Computed values

Compound; Symmetry; Method; Result
ordered Ga0.2Al0.8As; Imm2; DFT (r2SCAN); "frequency of the lowest Γ-point optical mode (negative values denote imaginary frequencies) 72.96 cm⁻¹; directionally averaged lattice thermal conductivity κL at 300 K 45.94 W/m·K; average lattice thermal conductivity of the isotopically pure crystal at 300 K 46.41 W/m·K"
SrCaGa; P4/nmm; DFT (PBEsol); frequency of the lowest Γ-point optical mode (negative values denote imaginary frequencies) 66.05 cm⁻¹